1. Mo in Im-3m, randomly distributed B interstitials, 3.0 per 100 lattice sites: DFT (PBEsol) d_min(B–B) 2.82 Å, d_min(B–Mo) 1.99 Å, d_min(Mo–Mo) 2.43 Å
2. Ru in P6₃/mmc, randomly distributed B interstitials, 3.1 per 100 lattice sites: DFT (PBEsol) d_min(B–B) 2.70 Å, d_min(B–Ru) 1.99 Å, d_min(Ru–Ru) 2.49 Å